DFT results

| formula | space group | theory | remark | highest zone-center phonon [cm-1] |
|---|---|---|---|---|
| rhombohedral TiBi2ScO6 | No. 146 | MACE-MPA-0 (machine-learned potential) | doubtful: it relaxed to a cell whose proportions differ from the given one's by over 8%; without LO-TO splitting | 558 |